Simulation summary

DFT-PBE predicts that CrB-type YGe has a density of 5.85 g/cm3, an energy above the lowest-energy combination of other phases of -40 meV atom⁻¹, an E_coh of 4.86 eV atom⁻¹ and an electronic DOS g(E_F) of 0.49 per eV per atom.
DFT-PBE predicts that Ag3P11 in No. 8 has a density of 3.77 g/cm3, an energy above the lowest-energy combination of other phases of -6 meV atom⁻¹ and an E_coh of 3.33 eV atom⁻¹. In the lab, it shows a density of 3.88 g/cm³ (monoclinic, X-ray density, X-ray diffraction).
DFT-r2SCAN gives CrFeNi2 in No. 139 a density of 8.19 g/cm3, an E_coh of 4.37 eV atom⁻¹ and an electronic DOS g(E_F) of 0.415 per eV per atom.
DFT-r2SCAN gives Zr6TcSb2 in No. 189 a density of 7.51 g/cm3, an energy above the lowest-energy combination of other phases of 10 meV atom⁻¹, an E_coh of 5.64 eV atom⁻¹ and an electronic DOS g(E_F) of 0.87 per eV per atom.
r2SCAN+U gives MnV2O7 in No. 176 a density of 2.95 g/cm3 and an energy above the lowest-energy combination of other phases of 3 meV atom⁻¹.
DFT-r2SCAN gives MgIn2S4 in P3m1 a density of 3.73 g/cm3, an energy above the lowest-energy combination of other phases of 79 meV atom⁻¹ and an E_coh of 3.58 eV atom⁻¹. In experiments on MgIn2S4 (spinel, Fd-3m), the density is 4.132 g/cm³ (X-ray density).
r2SCAN+rVV10 predicts that mitrofanovite Pt3Te4 in No. 166 has a density of 10.97 g/cm3, an energy above the lowest-energy combination of other phases of -6 meV atom⁻¹, an E_coh of 4.46 eV atom⁻¹ and an electronic DOS g(E_F) of 0.29 per eV per atom.
DFT-PBE gives V3SiB4 in No. 47 a density of 5.19 g/cm3, an energy above the lowest-energy combination of other phases of 81 meV atom⁻¹, an E_coh of 6.37 eV atom⁻¹ and an electronic DOS g(E_F) of 0.50 per eV per atom.
DFT-r2SCAN gives YMnSnO in P21/m a density of 5.85 g/cm3, an energy above the lowest-energy combination of other phases of 84 meV atom⁻¹, an E_coh of 5.07 eV atom⁻¹ and an electronic DOS g(E_F) of 0.14 per eV per atom.
DFT-r2SCAN gives Zr7Cu2Te2 in No. 44 a density of 7.12 g/cm3, an energy above the lowest-energy combination of other phases of 34 meV atom⁻¹, an E_coh of 5.18 eV atom⁻¹ and an electronic DOS g(E_F) of 0.83 per eV per atom.
DFT-r2SCAN gives ordered Pd3Hg0.5Zn0.5 in No. 123 a density of 12.24 g/cm3, an energy above the lowest-energy combination of other phases of 13 meV atom⁻¹, an E_coh of 3.57 eV atom⁻¹ and an electronic DOS g(E_F) of 0.73 per eV per atom.
r2SCAN+D4 predicts that NBrCl4 in No. 160 has a density of 2.51 g/cm3 and an energy above the lowest-energy combination of other phases of 341 meV atom⁻¹.